DFT results

[r2SCAN meta-GGA] TaVW6 in #123: E_form = -0.1 eV atom⁻¹
[r2SCAN meta-GGA] CoRu5Al6 in #71: E_form = -0.7 eV atom⁻¹
[r2SCAN meta-GGA] ordered Y2Mg0.5Zn0.5Ag in #166: E_form = -0.3 eV atom⁻¹
[r2SCAN meta-GGA] Li2S in Pnma: E_form = -1.4 eV atom⁻¹ [observed: Li2S (Fm-3m): formation enthalpy = -446 kJ/mol (298 K)]
[r2SCAN meta-GGA] TiAl in #141: E_form = -0.4 eV atom⁻¹ [observed: TiAl (γ, P4/mmm): formation enthalpy = -75.32 kJ/mol (300 K)]
[r2SCAN+rVV10] La2InSb in #63: E_form = -1.1 eV atom⁻¹
[r2SCAN meta-GGA] Sc6InS4 in #63: E_form = -1.7 eV atom⁻¹
[r2SCAN+rVV10] TlPbDyBr6 in #163: E_form = -1.5 eV atom⁻¹
[r2SCAN meta-GGA] CeGd4N5 in #87: E_form = -1.8 eV atom⁻¹
[r2SCAN+U] ZnFeNpO6 in #163: E_form = -2.1 eV atom⁻¹
[r2SCAN meta-GGA] Sc5Al2Sn in #140: E_form = -0.5 eV atom⁻¹
[r2SCAN meta-GGA] Ca3Pd4Ga7 in #12: E_form = -0.7 eV atom⁻¹
[r2SCAN+rVV10] Eu11Cd6Sb12 in C2/m: E_form = -1.0 eV atom⁻¹
[r2SCAN meta-GGA] YAgZn11 in #12: E_form = -0.2 eV atom⁻¹
[r2SCAN meta-GGA] Na2Ga2GeO6 in #12: E_form = -2.0 eV atom⁻¹
[r2SCAN meta-GGA] LaPdIn4 in #63: E_form = -0.6 eV atom⁻¹
[r2SCAN+rVV10] C8H16Cl2O2Pt in #15: E_form = -0.3 eV atom⁻¹
[r2SCAN meta-GGA] CaYCo2Si4 in Amm2: E_form = -0.6 eV atom⁻¹
[r2SCAN meta-GGA] ordered K1.5Na0.5PuO3 in #12: E_form = -2.6 eV atom⁻¹
[r2SCAN meta-GGA] Sc2Ir5Ge in #55: E_form = -0.8 eV atom⁻¹
[r2SCAN meta-GGA] Sc2AgC in #166: E_form = -0.4 eV atom⁻¹
[r2SCAN+U] LiV3O6 in #1: E_form = -2.5 eV atom⁻¹
[r2SCAN meta-GGA] Pd2ZrSb in #194: E_form = -0.7 eV atom⁻¹
[r2SCAN meta-GGA] Ni3Ir2Zn2 in #12: E_form = -0.1 eV atom⁻¹
[r2SCAN+rVV10] CsTl3Cl4 in #65: E_form = -1.4 eV atom⁻¹
[r2SCAN meta-GGA] Ba2CuN2 in #139: E_form = -0.5 eV atom⁻¹
[r2SCAN meta-GGA] Fe4Ni7Pd in #2: E_form = 0.0 eV atom⁻¹
[r2SCAN+rVV10] KSrPSe4 in P21/m: E_form = -1.2 eV atom⁻¹
[r2SCAN+rVV10] SrPt2Bi2 in #129: E_form = -0.6 eV atom⁻¹
[r2SCAN+rVV10] Sr4Sn2Se9 in #55: E_form = -1.5 eV atom⁻¹
[r2SCAN meta-GGA] HfMoSn4 in I4/mcm: E_form = -0.1 eV atom⁻¹
[r2SCAN meta-GGA] Na2AuF8 in #12: E_form = -1.7 eV atom⁻¹